First-principles data

| Compound | Space group | System | Functional | Result |
|---|---|---|---|---|
| trigonal scandium indium nitride ScInN2 | No. 156 | - | DFT-PBEsol | lowest q = 0 optical phonon frequency ν_opt (minus sign if imaginary) 121.8 cm⁻¹; average ε_∞ 6.943 |
| hexagonal scandium rhenium carbide ScReC2 | No. 194 | - | PET-OMat-S (machine-learned potential) | lowest q = 0 optical phonon frequency ν_opt (minus sign if imaginary) 97.42 cm⁻¹ |
| tetragonal molybdenum zirconium vanadium nitride MoZr2VN4 | No. 99 | - | MACE-MPA-0 (machine-learned potential) | lowest q = 0 optical phonon frequency ν_opt (minus sign if imaginary) 21.24 cm⁻¹ |
| wurtzite ZnO | P63mc | +1% uniaxial strain along [0001], other dimensions held | DFT-PBE | lowest q = 0 optical phonon frequency ν_opt (minus sign if imaginary) 92.18 cm⁻¹ |
| GeSi3O8 | Immm | at 4 GPa | DFT-PBEsol | lowest q = 0 optical phonon frequency ν_opt (minus sign if imaginary) 193.2 cm⁻¹ |
| YScN2 | P4/mmm | - | PET-MAD-S 1.6 (machine-learned potential) | lowest q = 0 optical phonon frequency ν_opt (minus sign if imaginary) 36.83 cm⁻¹ |
| TaSbO5 | Amm2 | - | MACE-MPA-0+D3(BJ) (machine-learned potential) | lowest q = 0 optical phonon frequency ν_opt (minus sign if imaginary) 40.50 cm⁻¹ |
| tetragonal intermetallic CoPtPdNi | No. 99 | - | EAM (force field) | lowest q = 0 optical phonon frequency ν_opt (minus sign if imaginary) 93.51 cm⁻¹ |
| hcp magnesium | No. 194 | under biaxial strain of +2% in the (0001) plane | EAM (force field) | lowest q = 0 optical phonon frequency ν_opt (minus sign if imaginary) 156.6 cm⁻¹ |
| hexagonal lithium beryllium arsenide LiBeAs | No. 194 | - | PET-MAD-S 1.6 (machine-learned potential) | lowest q = 0 optical phonon frequency ν_opt (minus sign if imaginary) 71.75 cm⁻¹ |
| tetragonal platinum palladium germanide PtPdGe | No. 119 | - | PET-OMat-S (machine-learned potential) | lowest q = 0 optical phonon frequency ν_opt (minus sign if imaginary) 113.6 cm⁻¹ |
| orthorhombic intermetallic CoAgSn8 | No. 21 | - | SevenNet-l3i5 (machine-learned potential) | lowest q = 0 optical phonon frequency ν_opt (minus sign if imaginary) 29.19 cm⁻¹ |
| hexagonal diamond Si | P63/mmc | +2.4% uniaxial strain along [0001], other dimensions held | modified Tersoff (force field) | lowest q = 0 optical phonon frequency ν_opt (minus sign if imaginary) 204.7 cm⁻¹ |
| Cu2ZnSnSe4 | I-42m | - | DFT-PBE | lowest q = 0 optical phonon frequency ν_opt (minus sign if imaginary) 56.98 cm⁻¹ |
| monoclinic tantalum niobium nitride TaNbN2 | No. 7 | - | PET-OMAD-S (machine-learned potential) | lowest q = 0 optical phonon frequency ν_opt (minus sign if imaginary) 151.2 cm⁻¹ |
| trigonal C2SiTa | No. 156 | - | MACE-MPA-0 (machine-learned potential) | lowest q = 0 optical phonon frequency ν_opt (minus sign if imaginary) 131.2 cm⁻¹ |
| hexagonal intermetallic CoNi4Pd5 | No. 187 | - | EAM (force field) | lowest q = 0 optical phonon frequency ν_opt (minus sign if imaginary) 27.56 cm⁻¹ |
| ScRe5Sn2C2 | I4/mmm | - | PET-OMat-S (machine-learned potential) | lowest q = 0 optical phonon frequency ν_opt (minus sign if imaginary) -109.4 cm⁻¹ |
| HfZrI4Cl4 | P2 | - | DFT (LDA) | lowest q = 0 optical phonon frequency ν_opt (minus sign if imaginary) 31.09 cm⁻¹ |
| tetragonal intermetallic MoAl3 | No. 139 | - | MACE-MPA-0 (machine-learned potential) | lowest q = 0 optical phonon frequency ν_opt (minus sign if imaginary) 181.7 cm⁻¹ |
| orthorhombic CuSScTe | No. 25 | - | DFT-r2SCAN | lowest q = 0 optical phonon frequency ν_opt (minus sign if imaginary) 74.52 cm⁻¹ |
| monoclinic yttrium tantalum niobium oxide Y2TaNbO8 | No. 5 | -0.75% strain applied along the [001] axis | MACE-MPA-0 (machine-learned potential) | lowest q = 0 optical phonon frequency ν_opt (minus sign if imaginary) 112.2 cm⁻¹ |
| monoclinic HfS2Se2Sn | No. 10 | - | DFT (LDA) | lowest q = 0 optical phonon frequency ν_opt (minus sign if imaginary) 45.24 cm⁻¹ |
| cubic K2O6SbTa | No. 225 | - | MACE-MPA-0 (machine-learned potential) | lowest q = 0 optical phonon frequency ν_opt (minus sign if imaginary) 144.1 cm⁻¹ |